{"compound": "tetragonal ordered PbHf0.5Ti0.5O3", "space_group": "P4mm, No. 99", "system": "under uniaxial strain of +1% in the [001] direction", "method": "PBEsol", "average strain perpendicular to the loading direction [%]": -0.245}
{"compound": "Sc2In2GaN5", "space_group": "R3m", "system": "+1% uniaxial strain along [0001]", "method": "PBEsol", "average strain perpendicular to the loading direction [%]": -0.192}
{"compound": "monoclinic InCu2ScO4", "space_group": "C2/m, No. 12", "system": "under uniaxial strain of +2% in the [001] direction", "method": "PBEsol", "average strain perpendicular to the loading direction [%]": -0.486}
{"compound": "rhombohedral AgCo", "space_group": "R-3m, No. 166", "system": "under uniaxial strain of +2.25% in the [0001] direction", "method": "PBEsol", "average strain perpendicular to the loading direction [%]": -0.468}
{"compound": "Mg5Zn2O7", "space_group": "I4/mmm", "system": "+1.2% uniaxial strain along [001]", "method": "PBE", "average strain perpendicular to the loading direction [%]": -0.343}
{"compound": "IrCo2", "space_group": "P-3m1", "system": "+1.2% uniaxial strain along [0001]", "method": "PBEsol", "remark": "not the ground state", "average strain perpendicular to the loading direction [%]": -0.213}
{"compound": "LaNiSnH2", "space_group": "P63/mmc", "system": "-3% uniaxial strain along [0001]", "method": "PBE", "average strain perpendicular to the loading direction [%]": 0.638}
{"compound": "hexagonal W2TaN3", "space_group": "P-6m2, No. 187", "system": "under uniaxial strain of -1% in the [0001] direction", "method": "PBEsol", "average strain perpendicular to the loading direction [%]": 0.282}
{"compound": "rhombohedral LaSm", "space_group": "R-3m, No. 166", "system": "under uniaxial strain of +1.5% in the [1-100] direction", "method": "PBE", "average strain perpendicular to the loading direction [%]": -0.292}
{"compound": "tetragonal CoMnSr2O6", "space_group": "P4/mmm, No. 123", "system": "under uniaxial strain of -2% in the [110] direction", "method": "PBEsol", "average strain perpendicular to the loading direction [%]": 0.596}
{"compound": "BaSrTi2O6", "space_group": "P4/mmm", "system": "+3% uniaxial strain along [001]", "method": "PBEsol", "average strain perpendicular to the loading direction [%]": -0.685}
{"compound": "SnC3", "space_group": "P-4m2", "system": "-1.6% uniaxial strain along [001]", "method": "PBE", "average strain perpendicular to the loading direction [%]": 0.450}
{"compound": "trigonal Al5Cu", "space_group": "P-3m1, No. 164", "system": "under uniaxial strain of -4.5% in the [0001] direction", "method": "PBEsol", "average strain perpendicular to the loading direction [%]": 2.355}
{"compound": "trigonal SnGe2Te3", "space_group": "P-3m1, No. 164", "system": "under uniaxial strain of +1.5% in the [11-20] direction", "method": "PBEsol", "average strain perpendicular to the loading direction [%]": -0.393}
{"compound": "trigonal ordered CdMnSe0.5Te1.5", "space_group": "P3m1, No. 156", "system": "under uniaxial strain of +0.5% in the [1-100] direction", "method": "PBE", "average strain perpendicular to the loading direction [%]": -0.182}
{"compound": "rhombohedral WTaC2", "space_group": "R-3m, No. 166", "system": "under uniaxial strain of +0.8% in the [1-100] direction", "method": "PBEsol", "average strain perpendicular to the loading direction [%]": -0.223}